Simulation summary

With HSE03, we obtain for NiZnAs [F-43m] an electronic density of states near the Fermi level (within about 0.4 eV) of 0.355 states/eV per atom. With DFT (r2SCAN), we obtain for a Li dopant on a Pt site (Li_Pt) in sudovikovite (platinum(IV) selenide) (1/9 substitution) an electronic density of states near the Fermi level (within about 0.4 eV) of 0.287 states/eV per atom.